DFT results

Q: What does r2SCAN give for V8GaC4 in C2/m?
A: The B0 is 216 GPa.